Computed values

(11-20)-oriented delta-Al3Ni2 surface, 6.0 Å thick layer by LDA (remark: doubtful: it includes the strain energy of another functional's geometry) → γ_surf 1.95 J m-2
Ir-Co compound IrCo8 (space group I4/mmm), (0 0 1) facet, 5.3 Å thick layer by MACE-MPA-0 (machine-learned potential) → γ_surf 2.58 J m-2
Au-Cu compound Au2Cu (space group Pnma), (0 1 0) facet, 8.0 Å thick layer by WC → γ_surf 1.56 J m-2
cesium potassium rhodium chloride Cs2KRhCl6 (space group Fm-3m), (1 1 0) facet, 7.4 Å thick layer by r²SCAN → γ_surf 0.22 J m-2
(3 1 1)-oriented fluorite CaF2 surface, 8.2 Å thick layer by PET-OMat-S+D3(BJ) (machine-learned potential) → γ_surf 1.18 J m-2 [experiment: CaF2 (Fm-3m): surface energy = 0.45 J/m² (298 K)]
(0 1 0)-oriented ordered Mg0.2Cd0.8Se surface (space group Cm), 8.6 Å thick layer by vdW-DF3-opt2 (remark: doubtful: it includes the strain energy of another functional's geometry) → γ_surf 0.44 J m-2
(1 1 0)-oriented ordered MgSe0.5Te0.5 surface (space group P4/mmm), 14.3 Å thick layer by r²SCAN+SOC (remark: doubtful: it includes the strain energy of another functional's geometry) → γ_surf 0.23 J m-2
(1 0 0)-oriented ordered Cd0.6Hg0.4S0.6Se0.4 surface (space group C2), 14.1 Å thick layer by LDA (remark: doubtful: it includes the strain energy of another functional's geometry) → γ_surf 0.72 J m-2
Mg-Pd-Au compound MgPdAu6 (space group Fmmm), (1 1 0) facet, 11.7 Å thick layer by WC (remark: doubtful: it includes the strain energy of another functional's geometry) → γ_surf 1.07 J m-2
(0 1 0)-oriented ordered In0.25Al0.75P0.75As0.25 surface (space group Cm), 6.0 Å thick layer by r²SCAN+D3(BJ)-ATM → γ_surf 1.07 J m-2
Pd-Ni-Zn compound PdNi2Zn3 (space group P4/mmm), (1 1 0) facet, 7.8 Å thick layer by r²SCAN → γ_surf 1.74 J m-2
Ta-Mo compound Ta3Mo (space group Imma), (0 0 1) facet, 9.2 Å thick layer by PBEsol → γ_surf 2.69 J m-2